Calculated properties

According to HSE06 on r2SCAN+rVV10 geometries, a substrate-free HfO2 film 8 cation layers thick, cut parallel to the (100) plane of the tetragonal P42/nmc crystal (reference cell for hkl: 3.6 × 3.6 × 5.2 Å, O → NH substitutions per face: 3 per 37 Å²) (remark: not checked against measurements; it may have no barrier to the lower form; sensitive to the arrangement of H; only metastable; the k-mesh can miss a band edge) has an electron affinity from the bulk CBM, averaged over both surfaces of -0.20 eV.
At the one-shot HSE06 on r2SCAN+rVV10 orbitals and geometries level, a free-standing (100) slab of polar orthorhombic (Pca21) ZrO2 with 4 cation layers (polar axis along c, in-plane lattice parameters relaxed, areas refer to the as-cut cell, clean surfaces) (remark: not checked against measurements; the k-mesh can miss a band edge) shows a bulk-based electron affinity of the surface with the higher vacuum level of 3.41 eV and an electron affinity E_vac − E_C (bulk E_C, lower of the two faces' vacuum levels) of 3.03 eV.
At the r2SCAN+rVV10 level, a free-standing (101) slab of polar orthorhombic (Pca21) Hf0.5Zr0.5O2 with 8 cation layers (P ∥ c, alternating Hf/Zr planes, 4 H2O(ads)/37 Å² on each face) (remark: not checked against measurements; the lowest empty level may be a vacuum state; it may have no barrier to the lower form; some molecules are loosely bound and turn easily; sensitive to the arrangement of H; only metastable; the k-mesh can miss a band edge) shows an electron affinity of the positive polar surface of 0.56 eV, an E_vac − E_CBM at the negative polar face of 2.80 eV and a calculated electronic band gap (counting any surface states) of 3.16 eV.